At the RPBE level, a silver adatom on copper (110) (remark: the same calculation in r2SCAN+rVV10 missed its lab check on barriers) shows a surface migration energy by the hopping mechanism, easiest direction of 0.234 eV, an E_d (hopping, second easiest direction) of 0.754 eV and an activation energy for adatom exchange with a surface atom of 0.395 eV.